Within PBEsol ΔSCF on r²SCAN+rVV10 geometries, a surface Ru atom (bonded to 9 Ru, and to C of the adsorbate; 0.1 Å above the adsorbate-free surface's top heavy atom) beside reacted COS (split into CO (on Ru) and S (on Ru)) on clean (0001) surface of ruthenium (surface coverage 0.99 nm⁻²) (remark: its lab check passed, but had no case like this; other products may be lower) is found to have a core-level Ru 3d5/2 binding energy (from the Fermi level, calibrated to one measured line) of 279.90 eV and a core-level Ru 3d5/2 binding-energy shift (relative to the substrate's own line) of -0.09 eV. A surface Ru atom (bonded to H, 6 Al and 4 Ru, and to C of the adsorbate; 0.1 Å above the adsorbate-free surface's top heavy atom) beside reacted ZnEt2 (split into C2H5Zn (on Ru) and C2H5 (on Ru)) on clean RuAl(110) surface (surface coverage 1.00 nm⁻²) was studied in RPBE ΔSCF on r²SCAN+rVV10 geometries (remark: its lab check passed, but had no case like this; its calibration, in a metal, may not carry over; other products may be lower), where its core-level Ru 3d5/2 binding energy (from the Fermi level, calibrated to one measured line) equals 278.78 eV.